First-principles data

Rh8Ge (space group I4/mmm), +3% biaxial strain in the (110) plane by HISS -> electronic DOS in a window of about ±0.2 eV centered on the Fermi energy 0.783 states/eV per atom
LaSiTe3 (space group P-31m) by r2SCAN+D3(BJ) -> mean atomic volume 37 A^3/atom
Ni3CuIn2 (space group P3m1) by HISS -> theoretical E_g 0.0 eV
In2HfBr2I4 (space group C2/m), -1.5% biaxial strain in the (100) plane by r2SCAN meta-GGA -> theoretical E_g 2.2 eV